compound; symmetry; case; theory; remark; result
gallium antimonide (GaSb); -; Ru at the Ga position (RuGa); r2SCAN+rVV10 with HSE06 band edges; -; highest thermodynamically stable charge state 1 e
zincblende aluminum phosphide; No. 216; W at the Al position (WAl); DD-RSH-CAM; a charge may not be stable; "highest thermodynamically stable charge state 2 e; lowest stable net charge -1 e"
anatase (titanium dioxide); -; Pd in an interstitial position (Pd_i); HSE06; "a further charge may be stable; a lower state may be missing; this method missed its lab check"; "highest thermodynamically stable charge state 4 e; lowest stable net charge 0.00 e"
2H-molybdenum disulfide; No. 194; C at the Mo position (CMo); HSE06; -; highest thermodynamically stable charge state 0.00 e
4H-silicon carbide; -; Ir at the Si position (IrSi), Wyckoff 2b site, 4-fold coordinated by C, mean neighbour distance 1.89 Å; HSE06; -; "highest thermodynamically stable charge state 1 e; lowest stable net charge -2 e"
magnesium oxide (MgO); -; Ge at the Mg position (GeMg); r2SCAN with HSE06 band edges; a further charge may be stable; "highest thermodynamically stable charge state 2 e; lowest stable net charge 0.00 e"
indium arsenide (InAs); -; B in an interstitial position (B_i); HSE06; "a charge may not be stable; a lower state may be missing; this method missed its lab check"; highest thermodynamically stable charge state 3 e
wurtzite cadmium sulfide; No. 186; B in an interstitial position (B_i); r2SCAN+rVV10 with HSE06 band edges; a lower state may be missing; "highest thermodynamically stable charge state 3 e; lowest stable net charge 0.00 e"
tungstenite (tungsten disulfide); No. 194; H in an interstitial position (H_i); r2SCAN+rVV10 with HSE06 band edges; not checked against measurements; "highest thermodynamically stable charge state 1 e; lowest stable net charge -1 e"
B-tantalum pentoxide; -; Ir at the Ta position (IrTa); r2SCAN with HSE06 band edges; "the carriers may be the host's own; a charge may not be stable"; highest thermodynamically stable charge state 4 e
N on Cl's site in free-standing monolayer ZrNCl (β); -; -; HSE06; -; "q_max (stable charge states) 2 e; lower end of the range of stable charges -2 e"
bixbyite yttrium oxide; -; F at the O position (FO); DD-RSH-CAM; "a lower state may be missing; a further charge may be stable; this method missed its lab check"; highest thermodynamically stable charge state 1 e
silicon (Si); -; Mo in an interstitial position (Mo_i); DD-RSH-CAM; "a lower state may be missing; this method missed its lab check"; "highest thermodynamically stable charge state 1 e; lowest stable net charge 0.00 e"
wurtzite ZnO; P63mc; Mg on Zn's site; DD-RSH-CAM; "a charge may not be stable; a further charge may be stable"; "highest thermodynamically stable charge state 2 e; lowest stable net charge 0.00 e"
ordered Hf0.5Zr0.5O2; No. 65; Gd at the Zr position (GdZr); HSE06; "a lower state may be missing; a further charge may be stable; not checked against measurements"; "highest thermodynamically stable charge state 1 e; lowest stable net charge -1 e"
beta-gallium oxide; -; As at the O position (AsO), 4i site, CN = 3 (Ga), mean d = 1.87 Å; r2SCAN with HSE06 band edges; "a further charge may be stable; this method missed its lab check"; "highest thermodynamically stable charge state 5 e; lowest stable net charge -1 e"